First-principles data

1. wurtzite GaN, V(Ga)-Si(Ga) associate, charge 0, spin 1, about C1 symmetry, nucleus: Ga with 4 N at 1.91 to 1.99 Å, 5.15 Å from the atom with the most spin: PBEsol on HSE06 geometries (remark: the ground state is unsure; the isotropic part lacks core polarization) gallium-69 contact hyperfine constant -43.9 MHz, axial hyperfine coupling constant b of ⁶⁹Ga (with A∥ = a + 2b) 0.56 MHz